Computed values

compound  space group  functional  result
monoclinic Ag2BiPuSe4  P2/m  r2SCAN  net spin moment 0.00 μB per atom
MgPt2Zn3  P6/mmm  r2SCAN  dNN(Pt–Zn) 2.49 angstrom; dNN(Mg–Pt) 2.95 angstrom
Eu2RhH7  C2/c  r2SCAN  n(H 1s) per atom summed over filled states 1.1; centre of gravity of the occupied H 1s states with respect to the Fermi energy -5.06 eV
orthorhombic FeO4Ta  Pnc2  r²SCAN+U  n-type DOS effective mass 18 m₀; electron effective density of states (Nc) at 300 K 1.8e+21 cm^-3; separation between the lowest conduction band and the next one of the same spin 0.00 eV; hole mass 2.0 m₀; hole density-of-states effective mass 3.5 m₀; effective density of states for holes at T = 300 K 1.6e+20 cm^-3
tetragonal CrNaO4Zn  I-4  r²SCAN+U  hole effective mass mh* in the (001) plane 2.5 m₀; mh* along c 20 m₀
triclinic Br8CaFe2Rb  P-1  r²SCAN+U+rVV10  E_above_hull 55 meV/atom; volumetric mass density 3.73 g cm⁻³
orthorhombic Cl4CoNO3Rb3  Pnma  r²SCAN+U  n-type DOS effective mass 18 m₀; electron effective density of states (Nc) at 300 K 2e+21 cm^-3; separation between the lowest conduction band and the next one of the same spin 0.00 eV; hole mass 8.6 m₀; hole density-of-states effective mass 12 m₀; effective density of states for holes at T = 300 K 9.9e+20 cm^-3
monoclinic Co3Mn3O16Ti2  Cm  r²SCAN+U shifted to the HSE06 gap  RI (long-wavelength limit) 2.63; optical dielectric constant 6.91; real refractive index (589 nm) 2.87; Δn (long-wavelength limit) 0.182; birefringence (λ = 589 nm) 0.235; photon energy at which the direct absorption coefficient reaches 1 μm⁻¹ 2.70 eV